First-principles data

## Cu$_{9}$O$_{8}$ (space group Pmmm)
DFT-r2SCAN results
ΔH$_{f}$: -0.69 eV/atom

## Zn$_{2}$Au$_{4}$Gd (space group I4/mmm)
DFT-r2SCAN results
ΔH$_{f}$: -0.54 eV/atom

## In3GaP4 (space group P-43m)
DFT-r2SCAN results
ΔH$_{f}$: -0.40 eV/atom

## Co$_{4}$MgLi$_{3}$O$_{8}$ (space group R$\bar{3}$m)
r2SCAN+U results
ΔH$_{f}$: -1.79 eV/atom

## Ga$_{3}$AuSr$_{2}$ (space group P$\bar{6}$m2)
DFT-r2SCAN results
ΔH$_{f}$: -0.64 eV/atom

## FeCoRuGe (space group P21/m)
DFT-r2SCAN results
ΔH$_{f}$: -0.15 eV/atom

## beta-Fe$_{2}$O$_{5}$P
r2SCAN+U results
ΔH$_{f}$: -2.08 eV/atom

## FeBa$_{2}$P$_{2}$F (space group P$\bar{4}$m2)
DFT-r2SCAN results
ΔH$_{f}$: -1.54 eV/atom

## Na2TlTaTe4 (space group I-42m)
r2SCAN+rVV10 results
ΔH$_{f}$: -0.61 eV/atom

## VMnLiO$_{4}$ (space group Cmcm)
r2SCAN+U results
ΔH$_{f}$: -2.38 eV/atom

## Ga$_{6}$P$_{7}$H$_{3}$ (space group P1)
DFT-r2SCAN results
ΔH$_{f}$: -0.37 eV/atom

## ReCN (space group P6$_{3}$mc)
DFT-r2SCAN results
ΔH$_{f}$: -0.03 eV/atom

## ReAg$_{2}$Br$_{6}$ (space group R$\bar{3}$)
r2SCAN+rVV10 results
ΔH$_{f}$: -0.42 eV/atom

## Ga$_{2}$InOs (space group P2$_{1}$/c)
DFT-r2SCAN results
ΔH$_{f}$: -0.22 eV/atom

## NaSbTe$_{2}$ (space group R$\bar{3}$m)
r2SCANh results
ΔH$_{f}$: -0.54 eV/atom

## Sn$_{2}$TlCsTe$_{6}$ (space group P1)
r2SCAN+rVV10 results
ΔH$_{f}$: -0.39 eV/atom

## YbScAs (space group P-62m)
DFT-r2SCAN results
ΔH$_{f}$: -1.08 eV/atom

## Ba$_{2}$NaN (space group P6$_{3}$/mmc)
DFT-r2SCAN results
ΔH$_{f}$: -0.43 eV/atom

## Bi3GaTe3Cl6 (space group P31m), no spin
r2SCAN+D4 results
ΔH$_{f}$: -0.90 eV/atom

## Ni$_{4}$Li$_{11}$Te$_{3}$O$_{19}$ (space group P1)
r2SCAN+U results
ΔH$_{f}$: -1.76 eV/atom

## Fe$_{3}$TiN (space group P4/mmm)
DFT-r2SCAN results
ΔH$_{f}$: -0.64 eV/atom

## AgHgAsS3 (space group Cc)
DFT-r2SCAN results
ΔH$_{f}$: -0.19 eV/atom

## ReMoO$_{6}$ (space group Fm$\bar{3}$m)
DFT-PBE results
ΔH$_{f}$: -1.79 eV/atom

## GdRh3Si2 (space group P6/mmm)
DFT-r2SCAN results
ΔH$_{f}$: -1.06 eV/atom